{"formula": "hexafluoroacetylacetone (enol) adsorbed on bare W(110)", "case": "molecular adsorbate, areal density 0.88 nm⁻²", "xc": "r²SCAN+rVV10", "shortest C(adsorbate)-W(surface) bond length [Å]": 2.18, "shortest F(adsorbate)-W(surface) bond length [Å]": 2.52, "shortest O(adsorbate)-W(surface) bond length [Å]": 2.00, "maximum change in C–O bond length upon adsorption [Å]": 0.178, "largest change in C-C bond length on adsorption [Å]": 0.115, "maximum change in C–F bond length upon adsorption [Å]": 0.053}